Calculated properties

ωB97M-V//r2SCAN+rVV10 run on 5-fold site of α-AlF3(01-12), reaction Al* + 3 F* + SiCl4(g) → Al vacancy + AlF2Cl(g) + SiFCl3(g) at a top Al atom (originally bonded to 5 F), 1.92 nm² surface cell (remark: r2SCAN+rVV10 missed its lab check on which materials etch) finished: overall reaction energy per atom removed = 5.15 eV